the gas-phase proton-transfer reaction SiH(CH3)3 + HCOOH → SiH(CH3)2(OCHO) + CH4 was studied in PBE0-D3(BJ)//ωB97X-D3(BJ), where its ΔH_rxn at 298 K equals -95.2 kJ/mol.